| Compound | Symmetry | Theory | Heat of formation [eV/atom] |
|---|---|---|---|
| Tl2Te3O7 | P-1 | r2SCANh | -1.02 |
| Zr8Sn | Cmcm | r²SCAN | -0.15 |
| SnGe3O8 | P3221 | r²SCAN | -1.69 |
| La3SnS6 | Cm | r2SCAN+rVV10 | -1.98 |
| MgCuSn | F-43m | PBEsol | -0.19 |
| Cd2TeS | P3m1 | HSE06+D3 | -0.56 |
| ScIn2S4 | Imma | r²SCAN | -1.18 |
| CuPtSbS3 | P212121 | r²SCAN | -0.43 |